Computed values

amorphous In-Ga oxide (In:Ga = 1:1), In atom (bonded to 6 O; 3.79 Å from the defect) at an O vacancy with one H 3.2 Å away (charge -1; as H on metal; the missing O was bonded to 1 In and 2 Ga; the metals nearest to the vacant site are In at 1.7 Å, Ga at 1.7 Å, Ga at 2.2 Å, Ga at 2.6 Å and Ga at 3.5 Å); r²SCAN (remark: not checked against measurements; a learned potential made the glass; metals trap two of the electrons, and in HSE06 such forms are almost never as stable as charge +1; includes a lasting rearrangement of the glass; without the cell's charged background, about 0.2 eV higher per unit of positive charge; with the core hole its sign may differ); initial-state In 1s binding-energy shift (relative to its element's mean in the defect-free film) -0.52 eV; initial-state In 1s binding-energy shift (relative to the same atom without the defect) 0.08 eV
the reaction ScCp2Cl* → ScCpCl* + (Cp)* on Sc/Si-terminated ScSi(010) (axes c < a < b); harmonic transition-state theory on r2SCAN+rVV10//rev-vdW-DF2 (remark: the same calculation in rev-vdW-DF2 missed its lab check on barriers; DFT didn't follow the whole path); log10 of the forward rate constant in s⁻¹ (200 °C) 9.7; log10 of the forward rate constant in s⁻¹ (300 °C) 10.3; log10 of the forward rate constant in s⁻¹ (400 °C) 10.8; log10 of the backward rate constant in s⁻¹ (300 °C, per site at unit coverages) 9.1; log10 of the reaction probability per collision from the gas (300 °C) 0.0
solid La(C5HMe4)3 (C5HMe4 has SMILES Cc1c(C)c(C)[cH-]c1C), molecular crystal, space group R-3, 2 formula units per primitive cell, hypothetical packing copied from the Ce analogue; PBE0-D4//rev-vdW-DF2 (remark: the same calculation in rev-vdW-DF2 missed its lab check on differences between like compounds); static sublimation energy (no vibrations) 126.2 kJ/mol; sublimation enthalpy at 298 K 122.3 kJ/mol; D4 dispersion part of the static sublimation energy 145.1 kJ/mol
the fourth transition state in the aqueous cleavage of the Si-O bond of SiF3-OZr(OH)3 (a cluster model of a silicate of Zr) by water, 3 further explicit waters, in pure water, associative path; at this point: H transfer; ωB97M-V/SMD//B3LYP-D4; Si-O Wiberg bond order (bond to the leaving group) 0.45; intrinsic atomic orbital charge on the central Si 1.94 e; intrinsic atomic orbital charge on the leaving O -0.83 e
wurtzite Al0.67Sc0.33N(0001) film sandwiched between two Pt(111) electrodes under short-circuit boundary conditions, 8 cation planes thick, ordered alloy with zigzag chains of the rarer cation, fcc Pt strained to fit the film, abrupt single-domain model, with Al in place of the metal of the electrode's first plane at its top interface, polarized toward the top interface, at the interface that the polarization points away from; r2SCAN+rVV10 (remark: not checked against measurements; an electrode reconstructed); areal density of contacts from the film's N to the electrode's Pt 10.9 per nm²; shortest length of contacts from the film's N to the electrode's Pt 2.09 Å; mean length of contacts from the film's N to the electrode's Pt 2.12 Å; areal density of contacts from the film's Sc to the electrode's Pt 14.5 per nm²; shortest length of contacts from the film's Sc to the electrode's Pt 2.65 Å; mean length of contacts from the film's Sc to the electrode's Pt 3.31 Å
amorphous InGaZnO_x (In/Ga/Zn molar ratio 1/4/1), O atom (bonded to 2 Ga and 1 Zn; 2.88 Å from the defect) at an O vacancy with one H 2.5 Å away (charge +1; as H on metal; the missing O was bonded to 3 Ga; the metals nearest to the vacant site are Ga at 1.8 Å, Ga at 2.2 Å, Ga at 2.3 Å, Zn at 2.8 Å and Ga at 3.1 Å); HSE06 on r2SCAN geometries (remark: such values missed their lab check; a learned potential made the glass); quadrupole coupling C_Q of ¹⁷O 5.73 MHz
the reaction SiH3N(CH3)2* → N(CH3)2* + SiH3* on Ni/Si-terminated NiSi(111) precovered with 0.6 iPr-dad per nm², 1.54 nm² cell, iPr-dad: 1,4-diisopropyl-1,4-diazabutadiene; rev-vdW-DF2 (remark: this method missed its lab check on clean surfaces' barriers; an adsorbed state may be short-lived); activation barrier from the adsorbed reactant 0.01 eV
gallium antimonide (F-43m), in tension along [110], other stresses relaxed; RPBE; true tensile stress (at 15% tensile strain) 6.70 GPa; true tensile stress (at 17.5% tensile strain) 7.15 GPa; true tensile stress (at 20% tensile strain) 7.46 GPa; true tensile stress (at 22.5% tensile strain) 7.66 GPa; true tensile stress (at 25% tensile strain) 7.65 GPa; true tensile stress (at 27.5% tensile strain) 7.51 GPa
B4 zinc oxide, V_{Zn}-Li_{Zn}, charge -1, spin 1, about C1 symmetry, nucleus: Zn with 4 O at 1.93 to 2.01 Å, 3.97 Å from the atom with the most spin; PBEsol on HSE06 geometries (remark: the isotropic part lacks core polarization); isotropic ⁶⁷Zn hyperfine coupling a -6.81 MHz; axial ⁶⁷Zn hyperfine coupling b (A∥ = a + 2b) 1.12 MHz
MgZnSe2 (P-4m2), interstitial As, an ordered alloy; G0W0 from r2SCAN + r2SCAN+rVV10 relaxation energies (remark: a lower state may be missing; the host's gap may be too narrow; not converged with the cell's size; not checked against measurements); transition level above valence band (+1/0) 1.98 eV; transition level above valence band (0/-1) 2.35 eV
splitting of surface-bound CH3CH(CH3)OH into surface-bound CH3CH(CH3)O and H on the iridium (111) surface already carrying 1.9 cyclopentadienyl ligands per square nanometer, 1.61 nm² cell; rev-vdW-DF2 (remark: this method missed its lab check on clean surfaces' barriers; the layer has a lower arrangement that the search missed); activation barrier from the adsorbed reactant 0.59 eV
wurtzite Al0.67Sc0.33N with Zn on 4.17% of the cation sites and Si on 4.17% of the cation sites, stress-free, one quasi-random Al28Sc16Si2Zn2N48 cell, lowest unconstrained path found for polarization reversal in 48 formula units; r2SCAN+rVV10; volume per cation site (at the transition state) 23.28 Å³; c/a ratio (at the transition state) 1.527; calculated band gap (at the transition state) 3.15 eV
niobium disilicide (P6222), Zr_{Si}, rich limits set by the pure elements or spontaneous vacancies, ignoring other compounds; r²SCAN (remark: not checked against measurements); solution energy (Nb-rich, Zr from bulk Zr) 1.06 eV; solution energy (Si-rich, Zr from bulk Zr) 1.86 eV
zinc blende ZnS, Ni_{Zn}, in its lowest form at each charge; DD-r2SCAN (remark: not checked against measurements); lowest principal value of the elastic dipole (positive if it expands the crystal) (charge 0) -1.4 eV; middle principal value of the elastic dipole (positive if it expands the crystal) (charge 0) -1.4 eV; highest principal value of the elastic dipole (positive if it expands the crystal) (charge 0) 1.0 eV
a-In-Zn-O (cation ratio In:Zn = 2:1), O atom (bonded to 4 In; 3.61 Å from the defect) at an O vacancy (charge +2; the missing O was bonded to 3 In and 1 Zn; nearest metals In at 2.3 Å, In at 2.5 Å, In at 2.6 Å, In at 2.8 Å and Zn at 2.9 Å); HSE06 on r2SCAN geometries (remark: such values missed their lab check; a learned potential made the glass; includes a lasting rearrangement of the glass); quadrupole coupling C_Q of ¹⁷O 2.21 MHz
ordered Hf0.5Zr0.5O2 (P-1), Cr_{i}, an ordered alloy, in the growth that favours it most, with chemical potentials relative to the elements of 0 eV for Cr; r2SCAN with HSE06 band edges (remark: a lower state may be missing; not checked against measurements); formation energy with Fermi level at valence band top (charge -4) 25.03 eV; formation energy with Fermi level in mid gap 0.99 eV